First-principles data

Crystal & Space group & System & Functional & Remark & E$_{surf}$ [J/m²] \\
\hline
Ta$_{3}$C (010) & Immm, no. 71 & - & r2SCAN+rVV10 & - & 2.87 \\
MgSb4O11 & C2 & (110) surface & DFT (r2SCAN) & may be polar & 1.38 \\
HfTa6TeO20 & P-4m2 & (112) surface & DFT (r2SCAN) & - & 1.44 \\
Hf$_{4}$N$_{5}$ (100) & I4/m, no. 87 & - & DFT (r2SCAN) & - & 1.70 \\
Cu$_{2}$InO$_{4}$ (10-11) & R-3m, no. 166 & - & DFT (r2SCAN) & - & 0.69 \\
rock-salt gallium(II) telluride (110) & Fm-3m, no. 225 & - & r2SCAN+rVV10 & - & 0.46 \\
dibasic lead sulfate (011) & P2$_{1}$/m, no. 11 & - & DFT (r2SCAN) & - & 0.33 \\
Ce$_{2}$CdN$_{2}$Se$_{2}$ (102) & P4$_{2}$/nmc, no. 137 & - & DFT (r2SCAN) & - & 0.87 \\
BeSiF$_{6}$ (10-10) & R-3, no. 148 & - & DFT (r2SCAN) & - & 0.31 \\
Li$_{3}$Ag$_{2}$F$_{4}$ (01-12) & P-3m1, no. 164 & - & DFT (r2SCAN) & - & 0.61 \\
HfNb2Sn & P42/mmc & (101) surface & DFT (PBEsol) & - & 1.94 \\
Li$_{2}$Mg$_{12}$ScAlO$_{16}$ (10-14) & R-3m, no. 166 & - & r2SCAN+rVV10 & - & 1.23 \\
tellurium dioxide (101) & P2$_{1}$2$_{1}$2$_{1}$, no. 19 & - & r2SCAN+D4 & - & 0.61 \\
Bi4CuSnIr7Te3Se8 & R3 & (10-11) surface & DFT (r2SCAN) & may be polar & 1.01 \\
Mg$_{3}$PN (310) & Pm-3m, no. 221 & - & DFT (r2SCAN) & - & 1.34 \\
Rb$_{2}$BaPb$_{2}$UO$_{9}$ (20-21) & P-3c1, no. 165 & - & DFT (r2SCAN) & perhaps lowered by a distortion & 0.86 \\